First-principles data

According to r2SCAN+rVV10, a (101) slab of Rb2C6O4Br2·2H2O [P21/c, No. 14] (terminated by Rb (out of RbC2O2H), with Br, half a layer of H, O, C, C2O2H (out of RbC2O2H), RbC2O2H, C, O, Br, 2 H, Br, O, C, RbC2O2H and RbC2O2H beneath, from the bulk band edges) has an ionization energy of 4.60 eV.
At the HSE06 hybrid DFT level, a random alloy of Sr3Si0.125Ge0.875O [Pnma] shows a computed band gap of 0.71 eV.
At the HSE06 hybrid DFT level, a Ga-for-Zr substitution next to a Cl-for-O substitution in m-zirconium dioxide (remark: the host may rearrange around Cl_O–Ga_Zr(+4); the host may rearrange around Cl_O(+3); the host may rearrange around Ga_Zr(+1)) shows an E_bind (> 0 is attractive) for Cl_O^3+ + Ga_Zr^1+ -> (Cl_O-Ga_Zr)^4+ of 2.20 eV.
At the r2SCAN meta-GGA level, a (21-31) slab of ZrY3O6 [R-3, No. 148] (O-terminated, with 2 O beneath and, on the other side, O-terminated, with Zr beneath) shows a mean direction-averaged surface stress (tensile positive) of 0.8 N/m.